DFT results

* BiBaNa (space group No. 189): r2SCAN+rVV10 net spin moment 0.00 μ_B/atom